Simulation summary

Task: estimate the r²SCAN-D4//ωB97X-D3(BJ) result for the gas-phase diatomic ICl dissociating to I + Cl (remark: not checked against measurements).
Answer: energy required to break the bond at T = 0 K 2.11 eV

Task: estimate the r²SCAN + a Boltzmann size-effect model result for tetragonal MgAl₂ (I4₁/amd) ((111)-oriented single crystal, current in the (111) plane at 90° to [11̄0], completely diffuse boundary scattering at the surfaces) (remark: not checked against measurements; its bulk resistivity comes from a calculation that missed its lab check).
Answer: ρ(295 K) of a square wire, w = h = 5 nm 24.9 uOhm cm, ρ(295 K) of a square wire, w = h = 10 nm 15.5 uOhm cm and ρ(295 K) of a square wire, w = h = 20 nm 10.8 uOhm cm

Q: What does r2SCAN meta-GGA give for interstitial O in amorphous In-Ga oxide (In:Ga = 3:1) (at a site where it rests at charge 0 as a peroxide ion, with O bonded to Ga at 1.90 Å, In at 2.24 Å, In at 2.45 Å, and O bonded to In at 2.18 Å, In at 2.28 Å, Fermi level at the conduction band minimum, against ½O2) (remark: a learned potential made the glass; not checked against measurements, and a related check on crystals missed; one site in one model)?
A: The energy of formation for charge state 0 is 0.79 eV and the energy of formation for charge state -2 is -0.17 eV.

Task: estimate the rev-vdW-DF2//r²SCAN+rVV10 result for the etch step *TiF2 + HCl(g) → *TiF2-Cl + H (on 1 F) (HCl splitting its H-Cl bond) on fluorinated anatase TiO2(101), with 5.2 terminal F and 5.2 bridging F per nm² (periodic slab with a lateral area of 1.16 nm²) (remark: not checked against measurements; other bonds change too; the product isn't quite the equation's).
Answer: back-reaction barrier 0.78 eV